Calculated properties

When a surface C atom (bonded to 3 H, and to N of the adsorbate; 1.6 Å below the adsorbate-free surface's top heavy atom) beside reacted NF3 (split into CH3F2N (with CH3 from the slab, with no bond to the surface) and F (on Si)) on α-cristobalite SiO2(101) slab terminated by 2.4 Me3SiO and 2.4 OH groups per nm² of surface (coverage 0.61 per nm²) is calculated with r²SCAN+rVV10 (remark: one of several forms of this termination; other products may be lower), the length of the C–H bond is 1.09 angstrom and the d(C–N_ads) is 1.45 angstrom. When ZrO2:In (6.25 cat%) in the monoclinic P21/c phase with compensating V_O on 1.56% of sites (clamped to the polar phase's (111) plane at +2% biaxial strain, in its own lowest orientation, one quasi-random Zr30In2O63 cell) is calculated with DFT-r2SCAN (remark: not checked against measurements), the min(a_pc, b_pc, c_pc) is 4.997 angstrom, the intermediate pseudocubic lattice constant is 5.167 angstrom and the longest pseudocubic lattice constant is 5.347 angstrom. We ran PBEsol + Kubo-Greenwood on a random distribution of aluminum vacancies in monoclinic CuAl (C2/m, #12) (6.0 per 100 lattice sites, or 12% of the Al sites, atoms at rest, averaged over directions) (remark: not checked against measurements) and found that its residual (zero-temperature) resistivity is 39.8 uOhm cm and its specific residual resistivity of the defects ρ_0/c is 6.6 μΩ cm per % of sites. We ran PBEsol ΔSCF on r²SCAN+rVV10 geometries on a Cl atom (bonded to Al and 2 Ru of the surface) of reacted SiH3Cl (split into SiH (on Ru), 2 × H (on Ru) and Cl (on Al and Ru)) on bare RuAl(110) (coverage 1.00 per nm²) (remark: not checked against measurements; other products may be lower) and found that its BE(Cl 2p3/2) + Φ(adsorbate-free surface) − BE(Cl 2p3/2, Cl bonded to Si in SiH3Cl gas) is -2.50 eV.